First-principles data

formula; symmetry; experimental value; method; result
BiNbO4 (bismuth orthoniobate); Cmc2_1, No. 36; BiNbO4 (phase not stated): band gap 2.6 eV; G0W0 with spin-orbit coupling; calculated band gap 3.58 eV
CaPd2P2; I4/mmm; -; r²SCAN+rVV10; volume 16.5 Å3/atom
ordered Hf0.5Ti0.5Ru; Fm-3m, No. 225; -; DFT (r2SCAN); "shear modulus G 108 GPa; Young's modulus E 277 GPa"
Cu2GeS4Sr; P3_221, No. 154; -; hybrid DFT (HSE06); formation enthalpy -0.94 eV/atom
La3Ge5; Fdd2; -; DFT (r2SCAN); formation enthalpy -0.86 eV/atom
SrMg24Zn4Ni3O32; I4/mmm; -; r²SCAN+U; calculated band gap 3.14 eV
SbSiTe3; P-31m, No. 162; -; an optimally tuned hybrid (PBE-based); "tuned short-range Hartree–Fock exchange fraction 19.8 %; position variance ⟨r²⟩ − ⟨r⟩² of the tuning Wannier function 5.22 Å²"
Al3CoLu2; P6_3/mmc, No. 194; -; DFT (r2SCAN); "shear modulus G 73 GPa; Young's modulus E 175 GPa"